Compound & Space group & Method & Remark & Formation energy from the elements [eV/atom] \\
\hline
Ag1 La2 Li1 O2 Se2 & P$\bar{4}$m2, tetragonal & r²SCAN+D4 & doubtful: it includes the strain energy of another functional's geometry & -2.51 \\
RhPdBi & P4/nmm & r²SCAN & - & -0.18 \\